With r2SCAN, we obtain for the AlIn2N2As(100) surface [Imm2] (5.5 Å thick film) a ⟨dNN⟩ of 2.031 Å, a height difference between the highest and lowest nuclei in the film of 4.582 Å and a minimum nearest-neighbour distance of 1.786 Å.
Calculations on a (110) film of Ti3WIr2 (about 9 Å thick ({110} on the underlying cubic axes), with Rh for the outermost Ir) with PBEsol yield a ⟨dNN⟩ of 2.598 Å, a separation of the outermost nuclei along the surface normal of 6.625 Å and a nearest-neighbor distance between a substituted site and the rest of the film of 2.494 Å.
With r2SCAN, we obtain for the (110) surface of Fr2Pd3Te4 [Fmmm] (11.9 Å film) a ⟨dNN⟩ of 2.897 Å, a height difference between the highest and lowest nuclei in the film of 11.00 Å and a minimum nearest-neighbour distance of 2.519 Å.
Calculations on a (111) slab of GaRh3 (thickness of about 13 Å, with substitution of the outermost Ga by In) with PBEsol yield a ⟨dNN⟩ of 2.643 Å, a separation of the outermost nuclei along the surface normal of 11.71 Å and a nearest-neighbor distance between a substituted site and the rest of the film of 2.719 Å.
Calculations on the Ti2GeO6(001) surface [C2/c] (10.1 Å thick film) with PBEsol yield a ⟨dNN⟩ of 1.731 Å, a height difference between the highest and lowest nuclei in the film of 10.40 Å and a minimum nearest-neighbour distance of 1.610 Å.
With r2SCAN, we obtain for the B8 AlP(11-20) surface (5.4 Å thick film) a ⟨dNN⟩ of 2.379 Å, a height difference between the highest and lowest nuclei in the film of 4.236 Å and a minimum nearest-neighbour distance of 2.365 Å.
With PBEsol, we obtain for the Al3MnY3Si2(10-10) surface [P-62m] (17.7 Å thick film) (remark: not the ground state) a ⟨dNN⟩ of 2.693 Å, a height difference between the highest and lowest nuclei in the film of 16.57 Å and a minimum nearest-neighbour distance of 2.602 Å.
Calculations on the Au3YCa2(010) surface [Cmmm] (15.2 Å thick film) with r2SCAN yield a ⟨dNN⟩ of 3.027 Å, a height difference between the highest and lowest nuclei in the film of 12.85 Å and a minimum nearest-neighbour distance of 2.918 Å.
With r2SCAN, we obtain for the (11-20) surface of WTiSiC3 [P3m1] (6.3 Å film) a ⟨dNN⟩ of 1.904 Å, a height difference between the highest and lowest nuclei in the film of 4.899 Å and a minimum nearest-neighbour distance of 1.777 Å.
With r2SCAN+D3(BJ), we obtain for a nanosheet of CrTe2I [C2/m] (number of layers: 2) a ⟨dNN⟩ of 2.743 Å, a separation of the outermost nuclei along the surface normal of 12.17 Å and an average layer spacing d_avg of 6.730 Å.
With HSE06, we obtain for the Ta2Mg2O7(010) surface [P-1] (10.3 Å thick film) a ⟨dNN⟩ of 1.908 Å, a height difference between the highest and lowest nuclei in the film of 9.128 Å and a minimum nearest-neighbour distance of 1.825 Å.
With r2SCAN, we obtain for the CoYGe2(100) surface [Cmcm] (8.2 Å thick film) a ⟨dNN⟩ of 2.437 Å, a height difference between the highest and lowest nuclei in the film of 6.926 Å and a minimum nearest-neighbour distance of 2.255 Å.